Simulation summary

formula	system	theory	remark	result
SnSSe-on-HfSe₂ bilayer, with the SnSSe layer ordered Se-Sn-S upward, going from AbC AbC to AbC BcA stacking by sliding	site letters run upward, cations lowercase and anions uppercase, layers constrained to equal in-plane lattice constants	optB86b-vdW	not checked against measurements	lattice constant a 3.739 Å; change in electrostatic potential difference across the slab (vacuum above minus vacuum below) -66.6 mV; switchable 2D polarization (half the absolute change in out-of-plane dipole moment per unit area) 0.295 pC/m
a 6-layer stack of WSe2 in AbA CaC AbA CaC AbA BcB stacking	sites lettered from the bottom, anions in capitals	r2SCAN+rVV10	-	lattice const. (fixed to the 1L value) 3.303 Å; change in electrostatic potential from the bottom vacuum to the top vacuum -49.2 mV; out-of-plane polarization P_2D (positive upward) -0.436 pC/m
parallel bilayer of CdI₂ along the sliding pathway from AbC/AbC to AbC/BcA stacking	anion positions in capital letters, lowest atomic plane first	DFT (LDA)	not checked against measurements	lattice const. (fixed to the 1L value) 4.147 Å; energy barrier for sliding out of AbC AbC stacking 19.90 meV per unit cell; areal energy barrier to sliding, leaving the AbC AbC stacking configuration 1.336 meV/Å²; ΔE_slide out of AbC BcA stacking 13.59 meV per unit cell; τ_max for interlayer sliding out of AbC AbC stacking 262 MPa
a parallel bilayer of CdI2-type ZnBr2 on HfSe2 sliding from AbC AbC to AbC BcA stacking	sites lettered from the bottom, anions in capitals, strained to a common lattice	optB86b-vdW	not checked against measurements	lattice constant a 3.731 Å; change in electrostatic potential difference across the slab (vacuum above minus vacuum below) -46.0 mV; switchable 2D polarization (half the absolute change in out-of-plane dipole moment per unit area) 0.203 pC/m
bilayer of GaSe-type Ga2SeTe (Se-Ga-Ga-Te from the bottom) sliding from AbbA BccB to AbbA CaaC stacking	anion positions in capital letters, lowest atomic plane first	r2SCAN+rVV10	-	lattice const. (fixed to the 1L value) 3.914 Å
bilayer of GaSe-type GaInTe2 (Te-Ga-In-Te from the bottom) on GaSe-type GaInTe2 (Te-In-Ga-Te from the bottom) sliding from AbbA BccB to AbbA CaaC stacking	anion positions in capital letters, lowest atomic plane first	optB86b-vdW	not checked against measurements	lattice const. (fixed to the 1L value) 4.192 Å; change in electrostatic potential difference across the slab (vacuum above minus vacuum below) 115.7 mV; switchable 2D polarization (half the absolute change in out-of-plane dipole moment per unit area) 0.512 pC/m; second-order 2D elastic constant C11 of a single sheet 50.5 N/m; second-order 2D elastic constant C12 of a single sheet 12.1 N/m
4-layer stack of WSi2N4 in AbBcBbA BcCaCcB CaAbAaC BcCaCcB stacking	anion positions in capital letters, lowest atomic plane first	r2SCAN+rVV10	-	lattice const. (fixed to the 1L value) 2.895 Å
a bilayer of α-In2Se3-type In2S3 (fourfold side up) on α-In2Se3-type In2S3 (fourfold side down) sliding from AbBcA BaCcB to AbBcA CbAaC stacking	at -2% biaxial strain, sites lettered from the bottom, anions in capitals	r2SCAN+rVV10	not checked against measurements; a layer's own planes slip at some shifts, so it may keep its form only by symmetry	in-plane lattice constant held at that of the equally strained single layer 3.790 Å; change in electrostatic potential difference across the slab (vacuum above minus vacuum below) -1.6 mV; switchable 2D polarization (half the absolute change in out-of-plane dipole moment per unit area) 0.007 pC/m; energy per unit area required to separate the layers 16.24 meV/Å²; theoretical shear strength for interlayer slip 336 MPa